Computed values

With DD-PBE0 on HSE06 geometries, we obtain for a defect pair of C substituting for O and a H interstitial in baddeleyite (zirconium(IV) oxide) (charge 0, spin 1/2, on the O site with 3 Zr at a mean 2.09 Å, about C1 symmetry, nucleus: Zr with 6 O at 2.10 to 2.24 Å, 1 C at 2.21 Å and 1 H at 2.25 Å, 2.21 Å from the atom with the most spin) (remark: this charge is never the stable one; the isotropic part is numerically unsure by about 3 MHz; the isotropic part lacks core polarization) a ⁹¹Zr Fermi contact term A_iso of -21.6 MHz.